{"formula": "monoclinic zirconia", "sg": "P21/c", "case": "Ge_Zr-Ge_Zr, charge -1, spin 1/2, about C1 symmetry, nucleus: Zr with 7 O at 2.05 to 2.27 Å, 3.64 Å from the atom with the most spin", "xc": "r2SCAN on HSE06 geometries", "remark": "this charge is never the stable one; the isotropic part lacks core polarization; in a test radical the isotropic part was over 25% off the all-electron value", "anisotropic component (A∥ − A_iso)/2 of the ⁹¹Zr hyperfine tensor [MHz]": -1.16}